First-principles data

CoCu2Al (Immm) by PBEsol -> formation energy -0.14 eV atom⁻¹
K2AgNiF6 (Fm-3m) by SevenNet-0 (machine-learned potential) -> V/N 15.2 Å³ per atom
BePO3, 2D sheet by PBEsol -> theoretical lowest direct bandgap 3.620 eV
NaInB2C2 (P-3m1), at 1.5 GPa by PET-OMat-S (machine-learned potential) -> V/N 11.0 Å³ per atom
rhombohedral Na3SbS3 (sodium thioantimonate(III)) (R3c, rhombohedral) by HSE06@PBE -> theoretical lowest direct bandgap 3.477 eV
Al2NP (P3m1) by AM05 -> formation energy -0.61 eV atom⁻¹
orthorhombic WMo3Se8 (Pmm2, orthorhombic) by LDA -> directional harmonic mean hole mass ⟨1/m_h*⟩⁻¹ 0.967 m_0
orthorhombic Mo2Fe (Fmmm, orthorhombic) by PET-OMat-S (machine-learned potential) -> V/N 14.4 Å³ per atom
hexagonal Li4CuAsF3 (P6/mmm, hexagonal), at 4.5 GPa by WC -> electronic DOS in a window of about ±0.2 eV centered on the Fermi energy 0.415 states/eV per atom
RuCoAl2 (P4/mmm) by PBEsol -> electronic DOS in a window of about ±0.2 eV centered on the Fermi energy 0.604 states/eV per atom, average electron speed at the Fermi level 4.007 10⁵ m/s
trigonal FeCo8Ni (P3m1, trigonal) by PET-OMat-S (machine-learned potential) -> V/N 10.8 Å³ per atom
monoclinic Ga5AlN6 (Cm, monoclinic), -2.4% uniaxial strain along [010] by PBE -> cell parameter a 11.86 Å, b-axis length 3.126 Å, c-axis lattice parameter 7.653 Å, mass density 5.570 g/cm³, nearest-neighbor distance averaged over all atoms 1.936 Å, shortest center-to-vertex distance in the N coordination polyhedron 1.902 Å
antifluorite K2O (Fm-3m) by LDA -> theoretical bandgap 2.02 eV
MgCdGa (I-4m2) by PBEsol -> V/N 22.7 Å³ per atom
TaMoPt2Se8 (P-6m2), +1.6% uniaxial strain along [1-100], other dimensions held by r2SCAN+rVV10 -> electronic DOS in a window of about ±0.4 eV centered on the Fermi energy 0.521 states/eV per atom, E(ε) − E(0) 1.936 meV/atom, uniaxial tensile stress (negative in compression) 1.873 GPa
W2Se3Te, 2D sheet, +1.5% uniaxial strain in its plane, at right angles to a shortest lattice vector by PBE (remark: doubtful) -> IP 5.19 eV